DFT results

DFT-PBEsol gives monoclinic Ge5Nb2SiTa in C2 (under biaxial strain of -1.2% in the (001) plane) a volume per atom of 15 Å³/atom.
DFT (LDA) gives orthorhombic PoSZr in Pnma (+3% strain applied along the [100] axis) a volume per atom of 26 Å³/atom.
WC gives Fe6GaGe in P4/mmm (+3% biaxial strain in the (001) plane) a volume per atom of 12 Å³/atom.
HISS predicts that monoclinic Co2W in C2/m has a volume per atom of 12 Å³/atom.